compound	symmetry	functional	result
Ca₃Ag₅ intermetallic	#189	DFT (r2SCAN)	stiffness matrix element C11 80.4 GPa; stiffness matrix element C12 40.3 GPa; stiffness matrix element C13 38.7 GPa; stiffness matrix element C33 56.7 GPa; stiffness matrix element C44 24.2 GPa
MoNi intermetallic	#11	DFT (r2SCAN)	stiffness matrix element C46 -25.3 GPa
LaYCo2Si4	Amm2	DFT (r2SCAN)	stiffness matrix element C11 217 GPa; stiffness matrix element C12 63.5 GPa; stiffness matrix element C13 94.6 GPa; stiffness matrix element C22 187 GPa; stiffness matrix element C23 80.1 GPa; stiffness matrix element C33 197 GPa
double perovskite LiLa₂IrO₆	-	DFT (r2SCAN)	stiffness matrix element C44 72.1 GPa; stiffness matrix element C55 54.9 GPa; stiffness matrix element C66 62.0 GPa; stiffness matrix element C15 15.8 GPa; stiffness matrix element C25 -6.6 GPa; stiffness matrix element C35 -6.1 GPa
ZnTiF6	R-3	DFT (r2SCAN)	stiffness matrix element C11 50.4 GPa; stiffness matrix element C12 -19.3 GPa; stiffness matrix element C13 19.1 GPa; stiffness matrix element C33 85.8 GPa; stiffness matrix element C44 42.0 GPa; stiffness matrix element C14 -18.9 GPa
Y₃Pd₇Ga₄ intermetallic	#12	DFT (r2SCAN)	stiffness matrix element C44 62.8 GPa; stiffness matrix element C55 41.4 GPa; stiffness matrix element C66 54.3 GPa; stiffness matrix element C15 -10.9 GPa; stiffness matrix element C25 1.4 GPa; stiffness matrix element C35 10.8 GPa
iron cobalt silicide Fe₂CoSi	#71	DFT (r2SCAN)	stiffness matrix element C44 59.9 GPa; stiffness matrix element C55 129 GPa; stiffness matrix element C66 172 GPa
Rh3Te4	C2/m	DFT (r2SCAN)	stiffness matrix element C11 128 GPa; stiffness matrix element C12 66.7 GPa; stiffness matrix element C13 46.0 GPa; stiffness matrix element C22 166 GPa; stiffness matrix element C23 84.1 GPa; stiffness matrix element C33 155 GPa
Li2TaO3	Fddd	DFT (r2SCAN)	stiffness matrix element C11 222 GPa; stiffness matrix element C12 86.6 GPa; stiffness matrix element C13 57.0 GPa; stiffness matrix element C22 144 GPa; stiffness matrix element C23 90.7 GPa; stiffness matrix element C33 286 GPa
BaSrAgGe3	Fmmm	DFT (r2SCAN)	stiffness matrix element C44 24.3 GPa; stiffness matrix element C55 44.3 GPa; stiffness matrix element C66 31.3 GPa
KVO₂(SeO₄)·H₂O	#14	DFT (r2SCAN)	stiffness matrix element C44 16.9 GPa; stiffness matrix element C55 21.0 GPa; stiffness matrix element C66 16.0 GPa; stiffness matrix element C15 -6.9 GPa; stiffness matrix element C25 -6.2 GPa; stiffness matrix element C35 -4.8 GPa
Mg₂RuSn intermetallic	#194	DFT (r2SCAN)	stiffness matrix element C11 181 GPa; stiffness matrix element C12 105 GPa; stiffness matrix element C13 41.0 GPa; stiffness matrix element C33 123 GPa; stiffness matrix element C44 31.6 GPa